With hybrid DFT (HSE06), we obtain for cubic double perovskite CrAgCs2Br6 a calculated minimum direct energy gap of 2.30 eV.
With hybrid DFT (HSE06), we obtain for NdC6N9 (space group Cmcm) (remark: 4f levels left out) a calculated minimum direct energy gap of 4.85 eV.
With hybrid DFT (HSE06), we obtain for UAc2Sr3P6 (space group C2/m) a calculated minimum direct energy gap of 1.35 eV, a calculated Eg^SOC of 1.15 eV and a calculated smallest same-k valence-to-conduction gap with SOC of 1.21 eV.
Calculations on Mn8Ba8O23 (space group Amm2) with r2SCAN+U yield a calculated minimum direct energy gap of 2.28 eV.
Calculations on C4H16Cl2N8NiS4 (space group I4) with hybrid DFT (HSE06) yield a calculated minimum direct energy gap of 3.72 eV.
Calculations on C12H8Cl2N2Pb (space group C2/c) with hybrid DFT (HSE06) yield a calculated minimum direct energy gap of 3.21 eV, a calculated Eg^SOC of 3.17 eV and a calculated smallest same-k valence-to-conduction gap with SOC of 3.17 eV.
Calculations on C12H10CrO3S (space group P2_1) with hybrid DFT (HSE06) yield a calculated minimum direct energy gap of 4.12 eV and a calculated Eg^SOC of 4.11 eV.
Calculations on NpIn2CdCl8 (space group P2/m) with r2SCAN+U yield a calculated minimum direct energy gap of 1.13 eV and a calculated Eg^SOC of 1.11 eV.